r²SCAN gives TiFeRhGe in F-43m an ε_1 at 633 nm of 9.9 and an imaginary permittivity ε″ at 633 nm of 19.
r²SCAN gives Fe3Pt2 in P4/mmm an ε_1 at 633 nm of 1.7 and an imaginary permittivity ε″ at 633 nm of 28.
r²SCAN gives Ta3Ni20B6 in Fm-3m an ε_1 at 633 nm of 0.71 and an imaginary permittivity ε″ at 633 nm of 31.
r²SCAN gives MgCuAgGa in F-43m an ε_1 at 633 nm of 8.7 and an imaginary permittivity ε″ at 633 nm of 23.
r²SCAN gives Ca2MgGe2 in P4/mbm an ε_1 at 633 nm of 3.3 and an imaginary permittivity ε″ at 633 nm of 8.7.
r²SCAN predicts that La3Ni2Zn4 in C2/m has an ε_1 at 633 nm of -7.6 and an imaginary permittivity ε″ at 633 nm of 15.
r²SCAN gives Mg8Rh2Au in C2/m an ε_1 at 633 nm of -5.9 and an imaginary permittivity ε″ at 633 nm of 16.
r²SCAN predicts that TmPdZn in Pnma has an ε_1 at 633 nm of -7.1 and an imaginary permittivity ε″ at 633 nm of 17.